ScZnInO4 (R3m) was studied in DFT (PBEsol) (remark: without LO-TO splitting), where its top optical phonon equals 622 cm⁻¹.